Simulation summary

Compound; Symmetry; System; Functional; Remark; Result
diffusion of the interstitial F in bulk C54 TiSi2; -; -; PBEsol; "the same calculation in r2SCAN missed its lab check; some host atoms leave their sites in the lowest form"; migration energy (E_m) 0.29 eV
hexagonal La2O3 with a bare (0001) surface; -; "surface O atom (bonded to 3 La, and to Mo of the adsorbate; 0.3 Å above the adsorbate-free surface's top heavy atom) beside intact adsorbed MoO2Cl2, adsorbed at a surface density of 0.83 × 10¹⁴ per cm²"; PBEsol ΔSCF on r2SCAN+rVV10 geometries; "its lab check passed, but had no case like this; the substrate's O line converged slowly; a little less sure, as it converged slowly"; ΔBE(O 1s) vs. the substrate peak 1.63 eV
aqueous [TaO(OH)4(H2O)]⁻ + C3H6O3 ⇌ [Ta(C3H4O3)(OH)4]⁻ + 2 H2O; -; ligand, in any protonation state: L-lactate; PBE0-D3(BJ)/SMD//B3LYP-D4 with no outer waters; not checked against measurements, and ωB97M-V/SMD's mean absolute error on binding constants is 9.3 log units; log K_eq at 25 °C 12.3
reaction Cu(P(CH3)3)(acac)* → Cu(CH3C(O)CHC(CH2)O)(P(CH3)3)* + H* on Al-terminated θ-CuAl2(001) precovered with 16.4 H per nm²; -; 1.83 nm² cell, acac: acetylacetonate; harmonic transition-state theory on r2SCAN+rVV10//rev-vdW-DF2; "the same calculation in rev-vdW-DF2 missed its lab check on clean surfaces' barriers; the surface itself rearranges; a bond is so stretched that an adsorbate may be little more than its pieces; the layer rearranges into a higher form than its reference, and a lower one may exist; an adsorbed state may be short-lived; it may split as it lands; may include a further rebuilding of the surface; a lower path, on which other bonds change too, may exist; may be too fast, as any rise to the separated fragments isn't counted"; "log10 of the forward rate coefficient in s⁻¹ at 200 °C -7.0; log10 of the forward rate coefficient in s⁻¹ at 300 °C -3.5; log10 of the forward rate coefficient in s⁻¹ at 400 °C -1.0"
H interstitial in an amorphous In-Si mixed oxide (In:Si = 5:1 by moles of metal); -; 155-atom supercell, sample 6; r2SCAN; "a learned potential made the glass; not checked against measurements"; "⟨E⟩ over all O sites minus E of the most stable configuration found, charge state +1 1.12 eV; σ(E) across all O sites at charge +1 0.45 eV"
vacuum-separated Hf0.5Zr0.5O2 (001) slab containing 6 cation layers and constructed from the monoclinic structure (space group P21/c); -; Hf and Zr in alternate planes, 2×1 cell, bare, doped with 1 Ce for Hf per 53 Å² cell, dopants in the middle layers; PBEsol on r2SCAN+rVV10 geometries; not checked against measurements; incorporation energy per Ce dopant from fluorite-structure CeO2, with monoclinic HfO2 as by-product 0.660 eV per Ce
layered hexagonal GaN co-doped with 8.33 cat% Sr and 8.33 cat% Si, held flat; -; stress-free, Ga40Sr4Si4N48 SQS supercell, one configuration; r2SCAN+rVV10; -; "effective CN of N 3.5; mean N bond length 1.952 Å"
monoclinic HfO2; P21/c; N on O's site next to Ta on Hf's site, charge +1, spin 1/2, on the O site with 3 Hf at a mean 2.08 Å, about C1 symmetry, nucleus: O with 1 Ta at 2.17 Å and 3 Hf at 2.18 to 2.29 Å, 2.85 Å from the atom with the most spin; PBEsol on HSE06 geometries; this charge is never the stable one; "¹⁷O Fermi contact term -5.64 MHz; ¹⁷O dipolar hyperfine coupling T (A∥ = a_iso + 2T) -4.19 MHz; e²qQ/h for ¹⁷O -1.61 MHz; ∫(ρ↑ − ρ↓) dV over the atom's Voronoi cell 0.026 electrons"
alpha-alumina; -; Zr–Zr defect pair (ZrAl–ZrAl), lowest formation energy configuration for each q; r2SCAN; "the supercell may bias an open shell's anisotropy; not checked against measurements"; "slope of defect formation energy vs. (001) biaxial tensile strain, charge state -1, Fermi level at VBM -712 meV/%; strain derivative of the defect formation energy for uniaxial stress along [100] (tensile strain positive), charge state -1, E_F at the VBM, minimum over defect orientations -296 meV/%; formation energy change per unit tensile strain under [100] uniaxial stress, highest value over orientations, q = -1, E_F at the valence band maximum -226 meV/%"
MoN (molybdenum mononitride); No. 62; He interstitial (He_i), most favorable position, He surrounded by 4 N and 3 Mo atoms; r2SCAN; -; "energy quantum of the softest of the three localised helium vibrations with the host held fixed 96 meV; He LVM energy (middle of 3 modes, fixed host) 108 meV; highest vibrational mode energy ħω of He (host atoms fixed) 114 meV"
amorphous Ga-Zn oxide (Ga:Zn = 2:1); -; "O atom (bonded to 3 Ga; 3.56 Å from the defect) at an O vacancy (charge 0; the missing O was bonded to 3 Ga; nearest metals Ga at 1.4 Å, Ga at 1.6 Å, Ga at 2.0 Å, Zn at 3.4 Å and Ga at 3.5 Å)"; r2SCAN; "such values missed their lab check; a learned potential made the glass"; "nuclear quadrupole coupling constant C_Q of ¹⁷O 3.73 MHz; electric-field-gradient (EFG) asymmetry η 0.14"
zinc-blende gallium antimonide; -; Ni replacing Ga (NiGa), N↑ − N↓ equivalent to 2 μB at q = -1 and 1 μB at q = -2; DD-r2SCAN + one-dimensional multiphonon theory with HSE06 coupling; "from an extrapolated curve; other routes probably dominate; such values missed their lab check badly, and real capture can be far faster"; direct multiphonon hole capture cross-section at room temperature, charge state -2 2.8e-24 cm²